Computed values

1. hexagonal Nb1 Si2 [P6₂22], self-supporting film (orientation (10-10), thickness 1.62 nm), 23 atomic planes, both surfaces truncated at the Si plane 0.66 Å above the next Si plane, current in the [1-210] direction at 300 K: r2SCAN (remark: not checked against measurements) G_ball/W 4.75 G₀/nm, area-specific ballistic conductance G_bal/A 0.227 ×10¹⁵ S/m², (G_bal/A)/(G_bal/A)_bulk 0.636, bulk-normalized conductivity (CRTA, same τ as bulk) 0.374
2. cubic Au [Fm-3m], self-supporting film (orientation (111), thickness 5 nm), number of atomic layers: 21, T: 300 K, transport axis: [1-21]: r2SCAN (remark: not checked against measurements) G_ball/W 53.4 G₀/nm, area-specific ballistic conductance G_bal/A 0.827 ×10¹⁵ S/m², (G_bal/A)/(G_bal/A)_bulk 0.956, bulk-normalized conductivity (CRTA, same τ as bulk) 0.946
3. cubic Al1 Sc1 [Pm-3m], self-supporting film (orientation (111), thickness 0.68 nm), 7 atomic planes, both outermost planes Al, [1-21] transport at 300 K: PBEsol on rescaled r2SCAN geometries (remark: not checked against measurements) G_ball/W 3.50 G₀/nm, area-specific ballistic conductance G_bal/A 0.401 ×10¹⁵ S/m², (G_bal/A)/(G_bal/A)_bulk 1.06, bulk-normalized conductivity (CRTA, same τ as bulk) 0.776
4. tetragonal Al3 Zr1 [I4/mmm], self-supporting film (orientation (101), thickness 0.83 nm), D0₂₃, 17 atomic layers, symmetric Al termination, cleaved 0.49 Å above the next Al plane, 300 K, transport along [010]: RPBE on rescaled r2SCAN geometries (remark: not checked against measurements) ballistic conductance per unit width for a Fermi level shift of -0.2 eV 4.52 G₀/nm, ballistic conductance per unit width for a Fermi level shift of -0.1 eV 3.95 G₀/nm, ballistic conductance per unit width for a Fermi level shift of +0.1 eV 4.40 G₀/nm, ballistic conductance per unit width for a Fermi level shift of +0.2 eV 4.36 G₀/nm
5. cubic Al1 Nb3 [Pm-3n], self-supporting film (orientation (100), thickness 0.2 nm), 1-atomic-layer film, top and bottom Al/Nb-terminated, 300 K, current along whichever in-plane ⟨100⟩ axis conducts less: RPBE on rescaled r2SCAN geometries (remark: not checked against measurements; functionals differ widely on its moments) ballistic conductance per unit width for a Fermi level shift of -0.2 eV 1.95 G₀/nm, ballistic conductance per unit width for a Fermi level shift of -0.1 eV 1.32 G₀/nm, ballistic conductance per unit width for a Fermi level shift of +0.1 eV 2.87 G₀/nm, ballistic conductance per unit width for a Fermi level shift of +0.2 eV 3.37 G₀/nm
6. tetragonal Al3 Hf1 [I4/mmm], self-supporting film (orientation (101), thickness 2.96 nm), D022, 33 layers thick, both faces Al-terminated, termination plane 0.90 Å over the next Al layer, T = 300 K, conduction along [1-1-1]: RPBE on rescaled r2SCAN geometries (remark: not checked against measurements; partly reconstructed from the ideal cut) G_ball/W 14.9 G₀/nm, area-specific ballistic conductance G_bal/A 0.385 ×10¹⁵ S/m², (G_bal/A)/(G_bal/A)_bulk 0.812, bulk-normalized conductivity (CRTA, same τ as bulk) 0.669
7. cubic Al1 Mo3 [Pm-3n], self-supporting film (orientation (100), thickness 1.42 nm), transport at 300 K along the in-plane <100> axis of higher resistivity, slab of 11 atomic layers ending in Al/Mo planes on both sides: r2SCAN (remark: not checked against measurements) ballistic conductance per unit width for a Fermi level shift of -0.2 eV 9.22 G₀/nm, ballistic conductance per unit width for a Fermi level shift of -0.1 eV 10.1 G₀/nm, ballistic conductance per unit width for a Fermi level shift of +0.1 eV 10.5 G₀/nm, ballistic conductance per unit width for a Fermi level shift of +0.2 eV 11.3 G₀/nm
8. IrAl [Pm-3m], free-standing 0.43 nm thick (111) film, 5 atomic layers, both faces Al-terminated, 300 K, current along [10-1]: PBEsol + non-self-consistent spin-orbit coupling on rescaled r2SCAN geometries (remark: not checked against measurements) G_ball/W 3.36 G₀/nm, area-specific ballistic conductance G_bal/A 0.604 ×10¹⁵ S/m², (G_bal/A)/(G_bal/A)_bulk 1.97, bulk-normalized conductivity (CRTA, same τ as bulk) 0.827
9. hexagonal Ti [P6₃/mmc], self-supporting film (orientation (0001), thickness 0.93 nm), number of atomic layers: 4, T: 300 K, transport axis: [1-100]: PBEsol on rescaled r2SCAN geometries (remark: not checked against measurements; the relaxation wasn't fully converged; functionals differ widely on its moments) G_ball/W 11.8 G₀/nm, area-specific ballistic conductance G_bal/A 1.00 ×10¹⁵ S/m², (G_bal/A)/(G_bal/A)_bulk 1.59, bulk-normalized conductivity (CRTA, same τ as bulk) 1.25, G↑/(G↑ + G↓) in the ballistic limit (↑ = majority spin) 42 %
10. hexagonal Os [P6₃/mmc], self-supporting film (orientation (0001), thickness 0.65 nm), slab of 3 atomic layers, ordered Cl adlayer (7.7 atoms/nm²) on the top surface, 300 K, transport along [1-100]: PBEsol on rescaled r2SCAN geometries (remark: not checked against measurements; the adsorbed atoms are so close that they probably repel and overlap) ballistic conductance per unit width for a Fermi level shift of -0.2 eV 10.9 G₀/nm, ballistic conductance per unit width for a Fermi level shift of -0.1 eV 10.6 G₀/nm, ballistic conductance per unit width for a Fermi level shift of +0.1 eV 10.1 G₀/nm, ballistic conductance per unit width for a Fermi level shift of +0.2 eV 10.1 G₀/nm
11. trigonal N1 Ta2 [P-3m1], self-supporting film (orientation (01-11), thickness 0.47 nm), slab of 6 atomic planes cleaved to leave Ta 0.18 Å above the underlying N plane on each face, conduction along [2-1-10] at 300 K: PBEsol on rescaled r2SCAN geometries (remark: not checked against measurements; very sensitive to the Fermi level) G_ball/W 3.29 G₀/nm, area-specific ballistic conductance G_bal/A 0.548 ×10¹⁵ S/m², (G_bal/A)/(G_bal/A)_bulk 0.792, bulk-normalized conductivity (CRTA, same τ as bulk) 0.456
12. WC [P-6m2], free-standing 1.28 nm thick (0001) film, 9 atomic layers, both faces W-terminated, with 6.8 H atoms/nm² adsorbed in an ordered layer on the top face, 300 K, current along [1-100]: PBEsol + non-self-consistent spin-orbit coupling on rescaled r2SCAN geometries (remark: not checked against measurements) G_ball/W 7.25 G₀/nm, area-specific ballistic conductance G_bal/A 0.442 ×10¹⁵ S/m², (G_bal/A)/(G_bal/A)_bulk 1.48, bulk-normalized conductivity (CRTA, same τ as bulk) 1.25, ballistic conductance ratio G/G_clean (same crystallographic direction) 1.03
13. cubic Al2 Au1 [Fm-3m], self-supporting film (orientation (100), thickness 2.9 nm), 19 atomic planes, both outermost planes Al, [011] transport at 300 K: PBEsol + non-self-consistent spin-orbit coupling on rescaled r2SCAN geometries (remark: not checked against measurements) ballistic conductance per unit width for a Fermi level shift of -0.2 eV 23.7 G₀/nm, ballistic conductance per unit width for a Fermi level shift of -0.1 eV 23.2 G₀/nm, ballistic conductance per unit width for a Fermi level shift of +0.1 eV 24.0 G₀/nm, ballistic conductance per unit width for a Fermi level shift of +0.2 eV 22.4 G₀/nm
14. tetragonal Nb1 P1 [I4₁md], self-supporting film (orientation (112), thickness 0.66 nm), [1-10] transport at 300 K, asymmetrically terminated film of 6 atomic planes, Nb-terminated top side decorated with ordered N adatoms at an areal density of 3.4 nm⁻²: PBEsol on rescaled r2SCAN geometries (remark: not checked against measurements; functionals differ widely on its moments; very sensitive to the Fermi level) G_ball/W 2.10 G₀/nm, area-specific ballistic conductance G_bal/A 0.250 ×10¹⁵ S/m², (G_bal/A)/(G_bal/A)_bulk 3.48, bulk-normalized conductivity (CRTA, same τ as bulk) 1.22, ballistic conductance ratio G/G_clean (same crystallographic direction) 0.452
15. tetragonal Mo1 Si2 [I4/mmm], self-supporting film (orientation (110), thickness 2.94 nm), slab of 13 atomic layers, ordered N adlayer (5.6 atoms/nm²) on the top surface, 300 K, transport along [1-10]: RPBE on rescaled r2SCAN geometries (remark: not checked against measurements) G_ball/W 6.15 G₀/nm, area-specific ballistic conductance G_bal/A 0.160 ×10¹⁵ S/m², (G_bal/A)/(G_bal/A)_bulk 1.39, bulk-normalized conductivity (CRTA, same τ as bulk) 0.853, ballistic conductance ratio G/G_clean (same crystallographic direction) 0.736
16. Mo2N [I41/amd], free-standing 0.85 nm thick (100) film, 4 atomic layers, 300 K, current along [001]: PBEsol on rescaled r2SCAN geometries (remark: not checked against measurements) G_ball/W 4.71 G₀/nm, area-specific ballistic conductance G_bal/A 0.432 ×10¹⁵ S/m², (G_bal/A)/(G_bal/A)_bulk 0.484, bulk-normalized conductivity (CRTA, same τ as bulk) 0.279
17. cubic Os1 Si1 [Pm-3m], self-supporting film (orientation (110), thickness 1.87 nm), number of atomic layers: 9, T: 300 K, transport axis: [1-10]: RPBE on rescaled r2SCAN geometries (remark: not checked against measurements) G_ball/W 11.8 G₀/nm, area-specific ballistic conductance G_bal/A 0.484 ×10¹⁵ S/m², (G_bal/A)/(G_bal/A)_bulk 1.01, bulk-normalized conductivity (CRTA, same τ as bulk) 0.588
18. CuAl2 [I4/mcm], free-standing 0.57 nm thick (110) film, 5 atomic layers, both faces Al-terminated and cut 1.35 Å above the next Al layer, with 4.9 Cl atoms/nm² adsorbed in an ordered layer on the top face, 300 K, current along [001]: r2SCAN (remark: not checked against measurements) ballistic conductance per unit width for a Fermi level shift of +0.2 eV 3.03 G₀/nm
19. cubic Ni [Fm-3m], self-supporting film (orientation (111), thickness 1.4 nm), number of atomic layers: 7, T: 300 K, transport axis: [1-21]: r2SCAN on rescaled PBEsol geometries (remark: not checked against measurements) ballistic conductance per unit width for a Fermi level shift of -0.2 eV 24.3 G₀/nm, ballistic conductance per unit width for a Fermi level shift of -0.1 eV 24.9 G₀/nm, ballistic conductance per unit width for a Fermi level shift of +0.1 eV 26.4 G₀/nm, ballistic conductance per unit width for a Fermi level shift of +0.2 eV 26.5 G₀/nm
20. cubic Pt [Fm-3m], self-supporting film (orientation (111), thickness 0.68 nm), slab of 3 atomic layers, ordered O adlayer (7.5 atoms/nm²) on the top surface, 300 K, transport along [1-21]: PBEsol + non-self-consistent spin-orbit coupling (remark: not checked against measurements) ballistic conductance per unit width for a Fermi level shift of -0.2 eV 9.18 G₀/nm, ballistic conductance per unit width for a Fermi level shift of -0.1 eV 8.61 G₀/nm, ballistic conductance per unit width for a Fermi level shift of +0.1 eV 9.44 G₀/nm, ballistic conductance per unit width for a Fermi level shift of +0.2 eV 8.86 G₀/nm
21. orthorhombic Si2 Ti1 [Fddd], self-supporting film (orientation (010), thickness 1.24 nm), a < b < c, 18 atomic layers thick, both surfaces Si-terminated and cut 0.72 Å above the next Ti layer, ordered O adlayer of 4.9 atoms/nm² on the top surface, transport along [100] at 300 K: PBEsol on rescaled r2SCAN geometries (remark: not checked against measurements) ballistic conductance per unit width for a Fermi level shift of -0.2 eV 8.45 G₀/nm, ballistic conductance per unit width for a Fermi level shift of -0.1 eV 8.90 G₀/nm, ballistic conductance per unit width for a Fermi level shift of +0.1 eV 7.80 G₀/nm, ballistic conductance per unit width for a Fermi level shift of +0.2 eV 6.86 G₀/nm
22. tetragonal Al3 Ru2 [I4/mmm], self-supporting film (orientation (110), thickness 0.65 nm), number of atomic layers: 3, T: 300 K, transport axis: [1-1-1]: PBEsol + non-self-consistent spin-orbit coupling on rescaled r2SCAN geometries (remark: not checked against measurements) G_ball/W 4.50 G₀/nm, area-specific ballistic conductance G_bal/A 0.535 ×10¹⁵ S/m², (G_bal/A)/(G_bal/A)_bulk 1.68, bulk-normalized conductivity (CRTA, same τ as bulk) 1.44
23. trigonal Al3 Pd2 [P-3m1], self-supporting film (orientation (11-20), thickness 0.21 nm), 1 atom thick, at 300 K, current in the [0001] direction: PBEsol + non-self-consistent spin-orbit coupling on rescaled r2SCAN geometries (remark: not checked against measurements) ballistic conductance per unit width for a Fermi level shift of -0.2 eV 2.96 G₀/nm, ballistic conductance per unit width for a Fermi level shift of -0.1 eV 3.19 G₀/nm, ballistic conductance per unit width for a Fermi level shift of +0.1 eV 3.48 G₀/nm, ballistic conductance per unit width for a Fermi level shift of +0.2 eV 3.55 G₀/nm
24. cubic Al3 Sc1 [Pm-3m], self-supporting film (orientation (110), thickness 1.3 nm), 9-atomic-layer slab, Al termination on both surfaces, ordered O overlayer adsorbed on the upper one at a coverage of 4.2 atoms/nm², 300 K, current ∥ [1-10]: RPBE on rescaled r2SCAN geometries (remark: not checked against measurements) ballistic conductance per unit width for a Fermi level shift of -0.2 eV 5.01 G₀/nm, ballistic conductance per unit width for a Fermi level shift of -0.1 eV 5.94 G₀/nm, ballistic conductance per unit width for a Fermi level shift of +0.1 eV 5.18 G₀/nm, ballistic conductance per unit width for a Fermi level shift of +0.2 eV 4.87 G₀/nm
25. MoP [P-6m2], free-standing 1.13 nm thick (11-20) film, 7 atomic layers, with 5.6 N atoms/nm² adsorbed in an ordered layer on the top face, 300 K, current along [1-100]: RPBE on rescaled r2SCAN geometries (remark: not checked against measurements; functionals differ widely on its moments) G_ball/W 4.19 G₀/nm, area-specific ballistic conductance G_bal/A 0.285 ×10¹⁵ S/m², (G_bal/A)/(G_bal/A)_bulk 0.477, bulk-normalized conductivity (CRTA, same τ as bulk) 0.149
26. cubic C1 Ta1 [Fm-3m], self-supporting film (orientation (111), thickness 1.16 nm), 9 atomic planes, both outermost planes Ta, [10-1] transport at 300 K: PBEsol on rescaled r2SCAN geometries (remark: not checked against measurements) ballistic conductance per unit width for a Fermi level shift of -0.2 eV 8.19 G₀/nm, ballistic conductance per unit width for a Fermi level shift of -0.1 eV 6.69 G₀/nm, ballistic conductance per unit width for a Fermi level shift of +0.1 eV 8.17 G₀/nm, ballistic conductance per unit width for a Fermi level shift of +0.2 eV 9.56 G₀/nm
27. cubic W [Im-3m], self-supporting film (orientation (110), thickness 1.12 nm), slab of 5 atomic layers, ordered N adlayer (7 atoms/nm²) on the top surface, 300 K, transport along [001]: RPBE on rescaled r2SCAN geometries (remark: not checked against measurements) ballistic conductance per unit width for a Fermi level shift of -0.2 eV 12.0 G₀/nm, ballistic conductance per unit width for a Fermi level shift of -0.1 eV 12.3 G₀/nm, ballistic conductance per unit width for a Fermi level shift of +0.1 eV 10.6 G₀/nm, ballistic conductance per unit width for a Fermi level shift of +0.2 eV 10.8 G₀/nm
28. cubic Al1 Pt1 [P2₁3], self-supporting film (orientation (100), thickness 0.73 nm), 6 atomic planes, top and bottom Al/Pt-terminated and truncated 0.92 Å above the next Al/Pt plane, ordered N adatoms on the top face at a coverage of 4.2 nm⁻², 300 K, in-plane transport along the better-conducting <100> axis: r2SCAN (remark: not checked against measurements; the adsorbed layer is unstable against desorbing as molecules) ballistic conductance per unit width for a Fermi level shift of -0.2 eV 3.01 G₀/nm, ballistic conductance per unit width for a Fermi level shift of -0.1 eV 2.97 G₀/nm, ballistic conductance per unit width for a Fermi level shift of +0.1 eV 3.73 G₀/nm, ballistic conductance per unit width for a Fermi level shift of +0.2 eV 2.97 G₀/nm
29. tetragonal As1 Nb1 [I4₁md], self-supporting film (orientation (112), thickness 0.68 nm), [1-10] transport at 300 K, asymmetrically terminated film of 6 atomic planes, Nb-terminated top side decorated with ordered F adatoms at an areal density of 3.2 nm⁻²: PBEsol on rescaled r2SCAN geometries (remark: not checked against measurements; functionals differ widely on its moments) ballistic conductance per unit width for a Fermi level shift of -0.2 eV 1.71 G₀/nm, ballistic conductance per unit width for a Fermi level shift of -0.1 eV 2.63 G₀/nm, ballistic conductance per unit width for a Fermi level shift of +0.1 eV 3.28 G₀/nm, ballistic conductance per unit width for a Fermi level shift of +0.2 eV 2.85 G₀/nm
30. tetragonal Si1 Ta2 [I4/mcm], self-supporting film (orientation (110), thickness 0.73 nm), slab of 7 atomic planes cleaved to leave Ta 0.75 Å above the underlying Si plane on each face, conduction along [1-1-1] at 300 K: PBEsol + non-self-consistent spin-orbit coupling on rescaled r2SCAN geometries (remark: not checked against measurements) ballistic conductance per unit width for a Fermi level shift of -0.2 eV 5.63 G₀/nm, ballistic conductance per unit width for a Fermi level shift of -0.1 eV 4.36 G₀/nm, ballistic conductance per unit width for a Fermi level shift of +0.1 eV 5.08 G₀/nm, ballistic conductance per unit width for a Fermi level shift of +0.2 eV 5.12 G₀/nm
31. tetragonal As1 Ta1 [I4₁md], self-supporting film (orientation (001), thickness 0.59 nm), 4-atomic-layer asymmetric slab, ordered N adsorption on the Ta-terminated top side at 8.4 × 10¹⁴ atoms/cm², 300 K, conduction along the high-conductance in-plane <100> axis: PBEsol on rescaled r2SCAN geometries (remark: not checked against measurements) ballistic conductance per unit width for a Fermi level shift of -0.2 eV 6.39 G₀/nm, ballistic conductance per unit width for a Fermi level shift of -0.1 eV 8.45 G₀/nm, ballistic conductance per unit width for a Fermi level shift of +0.1 eV 5.04 G₀/nm, ballistic conductance per unit width for a Fermi level shift of +0.2 eV 4.18 G₀/nm
32. orthorhombic Ir1 Si1 [Pnma], self-supporting film (orientation (101), thickness 1.25 nm), slab of 18 atomic planes cleaved to leave Ir 0.21 Å above the underlying Si plane on each face, conduction along [10-1] at 300 K: r2SCAN (remark: not checked against measurements; magnetic here, unlike the bulk, perhaps spuriously; functionals differ widely on its moments) G_ball/W 4.13 G₀/nm, area-specific ballistic conductance G_bal/A 0.257 ×10¹⁵ S/m², (G_bal/A)/(G_bal/A)_bulk 0.991, bulk-normalized conductivity (CRTA, same τ as bulk) 0.829, G↑/(G↑ + G↓) in the ballistic limit (↑ = majority spin) 46 %